| Formula | Symmetry | System | Method | Electron conductivity effective mass (HSE06) [m_0] |
|---|---|---|---|---|
| rhombohedral Ag3YSe3 | R-3, no. 148 | carriers: electrons | a thermal average over PBEsol's bands (fitted to HSE06's) | 0.184 |